hexagonal FeOs2Be3 (P6_3/mmc) / r2SCAN meta-GGA / Fe-projected spin moment magnitude from a calculation with spin-orbit coupling 1.98 μB / Os-projected spin moment magnitude from a calculation with spin-orbit coupling 0.13 μB